{"compound": "Sc4PtCdAlGa", "space_group": "R3m", "system": "on the lattice of Sc4PtZnAlGa", "method": "r2SCAN", "mean distance to the nearest neighbour [Å]": 2.783, "mean distance from the Cd site to its 14 nearest neighbours [Å]": 3.099}
{"compound": "Ga4Al3N3As4", "space_group": "Imm2", "system": "(010) biaxial strain, ε_∥ = +3%, ε_⊥ = 0", "method": "r2SCAN", "mean distance to the nearest neighbour [Å]": 2.227, "shortest distance from Ga to its first shell of neighbours [Å]": 2.064, "longest distance from Ga to its first shell of neighbours [Å]": 2.425}